{"compound": "hexagonal Ru₃Rh", "space_group": "P6₃/mmc", "system": "Pt_Ru defect, 1 in 18", "method": "PET-OMat-S (machine-learned potential)", "substitution energy [eV]": 0.08}
{"compound": "monoclinic Ti₈C₄O₃", "space_group": "C2/m", "system": "Si_C defect (site 3 of 3), 1 in 8", "method": "r2SCAN+SOC", "remark": "doubtful: it includes the strain energy of another functional's geometry", "substitution energy [eV]": 4.05}
{"compound": "Cr3Ge", "space_group": "Pm-3n", "system": "Ga substituting for Cr, 1 in 24", "method": "PET-OMat-S (machine-learned potential)", "substitution energy [eV]": 1.54}
{"compound": "rhombohedral WSi₄C₅", "space_group": "R3m", "system": "P_Si defect (site 4 of 4), 1 in 16", "method": "HSE", "remark": "doubtful: the cells may differ in a second way, such as a distortion that only some of them made, so their differences needn't come from the stated change", "substitution energy [eV]": 0.40}
{"compound": "trigonal TiPdTe₄", "space_group": "P-3m1", "system": "Co_Pd defect, 1 in 4", "method": "r²SCAN", "remark": "doubtful: it includes the strain energy of another functional's geometry", "substitution energy [eV]": 0.20}
{"compound": "triclinic Ga₂PAs", "space_group": "P1", "system": "Al_Ga defect (site 3 of 4), under +2% of biaxial strain in the (010) plane ({110} on the underlying cubic axes), 1 in 16", "method": "HSE", "remark": "doubtful: it includes the strain energy of another functional's geometry", "substitution energy [eV]": -0.37}
{"compound": "Nb6WIr", "space_group": "Amm2", "system": "V substituting for Nb (site 1 of 4), 1 in 24", "method": "PET-OMat-S (machine-learned potential)", "substitution energy [eV]": 0.16}
{"compound": "trigonal HgZn₅S₅Se", "space_group": "P3m1", "system": "P_S defect (site 5 of 5), 1 in 20", "method": "LDA", "remark": "doubtful: it includes the strain energy of another functional's geometry", "substitution energy [eV]": 2.31}
{"compound": "trigonal HfZrCTe", "space_group": "P-3m1", "system": "W_Hf defect, 1 in 8", "method": "PET-MAD-S 1.6 (machine-learned potential)", "substitution energy [eV]": 2.74}
{"compound": "orthorhombic Mg₂Zn₅Te₇", "space_group": "Imm2", "system": "Al_Zn defect (site 2 of 3), 1 in 10", "method": "PET-OMAD-S (machine-learned potential)", "substitution energy [eV]": 0.36}
{"compound": "tetragonal TiAlN₂", "space_group": "I-42d", "system": "Ga_Al defect, 1 in 8", "method": "OFR2", "remark": "doubtful: it includes the strain energy of another functional's geometry", "substitution energy [eV]": 1.89}
{"compound": "tetragonal HfPt₉Zn₂", "space_group": "P4/mmm", "system": "Ni_Pt defect (site 3 of 4), 1 in 18", "method": "PET-OMat-S (machine-learned potential)", "substitution energy [eV]": 0.24}
{"compound": "Sr3TiO5", "space_group": "I4/mcm", "system": "Na substituting for Sr (10-fold site), 1 in 12", "method": "r2SCAN+D3(BJ)-ATM", "substitution energy [eV]": 4.24}
{"compound": "La2PtAuZn4", "space_group": "Amm2", "system": "Cu substituting for Pt, 1 in 4", "method": "LDA", "remark": "doubtful: it includes the strain energy of another functional's geometry", "substitution energy [eV]": 1.63}
{"compound": "Ti₂AlC MAX phase", "space_group": "P6₃/mmc", "system": "vanadium substitutional on Al, 1 in 8", "method": "GGA-PBEsol", "substitution energy [eV]": 2.12}
{"compound": "rhombohedral RbYIn₂Cl₆", "space_group": "R3", "system": "Br_Cl defect (site 2 of 2), 1 in 24", "method": "LDA", "remark": "doubtful: it includes the strain energy of another functional's geometry", "substitution energy [eV]": 0.34}
{"compound": "orthorhombic Sr₂Pt₄Al₃Si", "space_group": "C222", "system": "Ni_Al defect (4-fold site), 1 in 9", "method": "r²SCAN", "remark": "doubtful", "substitution energy [eV]": 1.34}
{"compound": "monoclinic ScNiAl₄", "space_group": "P2₁/m", "system": "Ga_Al defect (4-fold site), 1 in 16", "method": "GGA-PBEsol", "substitution energy [eV]": 0.03}
{"compound": "orthorhombic Hf₂TiGeO₈", "space_group": "Pmmm", "system": "In_Ti defect, 1 in 4", "method": "AM05", "remark": "doubtful: it includes the strain energy of another functional's geometry", "substitution energy [eV]": 6.63}
{"compound": "monoclinic Ag₂In₂Se₃Te", "space_group": "C2", "system": "Zn_In defect, 1 in 8", "method": "r2SCAN+D3(BJ)", "substitution energy [eV]": 0.66}
{"compound": "orthorhombic CuBSSe", "space_group": "I2₁2₁2₁", "system": "Ga_B defect, 1 in 10", "method": "TM", "remark": "doubtful: it includes the strain energy of another functional's geometry", "substitution energy [eV]": -0.66}
{"compound": "CsCl-type RhIn", "space_group": "Pm-3m", "system": "Mn_Rh defect, 1 in 16", "method": "MACE-MPA-0 (machine-learned potential)", "substitution energy [eV]": 1.44}
{"compound": "tetragonal Sc₂GeSe₄", "space_group": "I4₁/amd", "system": "Pb_Ge defect, 1 in 4", "method": "r²SCAN", "substitution energy [eV]": -0.81}
{"compound": "ZrCuSiAs-type LaZnAsO", "space_group": "P4/nmm", "system": "Cd substituting for Zn, 1 in 8", "method": "LDA", "remark": "doubtful: it includes the strain energy of another functional's geometry", "substitution energy [eV]": 0.38}